Computed values

| formula | symmetry | case | functional | remark | result |
|---|---|---|---|---|---|
| Al₃NiPt₂Zr₃ | P6̄2m, hexagonal | - | HSE06 | - | density of states within about 0.4 eV of the Fermi energy 0.254 states/eV per atom |
| Zn₃Ni₂PtZr₃ | P6̄2m, hexagonal | (101̄0) surface, 6.0 Å film | SevenNet-0 (machine-learned potential) | - | surface energy σ 1.75 J/m2 |
| MgTl2SiTeSe3 | Cm | - | AM05 | - | harmonic mean of the directional hole effective masses 0.491 m_e; energy relative to the composition-weighted average of MgTl₂SiTe₄ and MgTl₂SiSe₄ in their I4̄2m forms 4.666 meV per atom |
| Cs₄TeHI | I4mm, tetragonal | - | WC | doubtful: it includes the strain energy of another functional's geometry | enthalpy of formation -1.19 eV per atom |
| InAl2P2Sb | Imm2 | - | HSE06 | - | enthalpy of formation -0.43 eV per atom |
| Ni₃ZrGe₂ | P6₃/mmc, hexagonal | (101̄0) surface, 3.4 Å film | HSE06 | - | computed band gap 0.00 eV |
| Zn₃Au₅PdMg₃ | Imm2, orthorhombic | - | PBEsol | - | density of states within about 0.4 eV of the Fermi energy 0.265 states/eV per atom; largest normal-mode wavenumber at the simulation cell's Brillouin-zone center 273.4 1/cm |
| HfGeO₄ | P2₁2₁2, orthorhombic | - | sX-LDA | - | computed direct gap E_g,dir 4.862 eV |
| MnCd₄S₄Se | I4̄, tetragonal | (1 0 0) surface, 18.3 Å film | HISS | - | valence band maximum below the vacuum level 6.52 eV |
| Co₇RuTa₃Ti | R3m, rhombohedral | substitutional Pd on the Ru site (Pd_Ru), 1 in 4 | PBEsol | doubtful | total spin moment m_s of the cell 8.073 μB |
| ZnPd₃La₂Ge₄ | C222, orthorhombic | substitutional Cu on the Ge site (Cu_Ge) (site 2 of 3), 1 in 12 | optB88-vdW | doubtful: it includes the strain energy of another functional's geometry | substitution energy 0.60 eV |
| 1T-TaS₂ | - | substitutional Ge on the Ta site (Ge_Ta), 1 in 9 | r²SCAN+D3(BJ) | - | cell parameter a 3.404 angstrom; lattice constant c 5.838 angstrom; mean dopant-site bond length (CN = 6) 2.433 angstrom; per-atom volume change ΔV/V_0 0.888 % |
| La2PoH4 | R-3m | I substituting for Po, 1 in 4 | BEEF-vdW | doubtful: it includes the strain energy of another functional's geometry | substitution energy -0.06 eV |
| Ni₂TiTaSr₂As₄ | C222, orthorhombic | - | r2SCAN | - | enthalpy of formation -0.88 eV per atom |
| Au₂Rh₇La₃ | C2/m, monoclinic | neutral La-on-Au antisite (La_Au), 36-atom cell, from the pure elements | PET-OMat-S (machine-learned potential) | - | defect formation energy -0.12 eV |
| PbFe₂Ba₃O₉ | P3̄m1, trigonal | neutral Pb-on-Fe antisite (Pb_Fe), 30-atom cell | HSE06 | - | density of states within about 0.4 eV of the Fermi energy 0.051 states/eV per atom; near-E_F spin polarization 99.93 %; total spin moment m_s of the cell 12 μB; largest local spin magnetic moment μ_spin 3.735 μB |
| Ga₂Co₃Mn | P3̄m1, trigonal | neutral Ga-on-Mn antisite (Ga_Mn), 36-atom cell, from the pure elements | PET-OMat-S (machine-learned potential) | - | defect formation energy -0.10 eV |
| Ni₃CoCa₂P₄ | P4̄m2, tetragonal | neutral Ca-on-Co antisite (Ca_Co), 40-atom cell, from the pure elements | r2SCAN | - | defect formation energy 1.31 eV |
| Sn₂CaSe₃ | C2/m, monoclinic | (0 1 0) surface, 19.0 Å film | PBEsol | - | computed band gap 0.23 eV |
| CsYCdBr6 | P312 | (11-20) surface, 10.7 Å film | r2SCAN | - | surface energy σ 0.19 J/m2 |
| ZnAuPdSc | F4̄3m, cubic | neutral Pd-on-Zn antisite (Pd_Zn), 32-atom cell | PBEsol | - | density of states within about 0.4 eV of the Fermi energy 0.483 states/eV per atom |
| W₂NbTiN₄ | Pmm2, orthorhombic | neutral vacant W site (Va_W) (site 2 of 2), 32-atom cell | LDA | - | density of states within about 0.4 eV of the Fermi energy 0.264 states/eV per atom |
| Sc3Au2Cu | P4/mmm | (110) surface, 11.7 Å film | HSE12s | - | computed band gap 0.00 eV |
| ullmannite-type IrSbSe | - | substitutional Sn on the Sb site (Sn_Sb), 1 in 8 | r2SCAN | - | cell parameter a 6.232 angstrom; mean dopant-site bond length (CN = 4) 2.647 angstrom; per-atom volume change ΔV/V_0 0.100 % |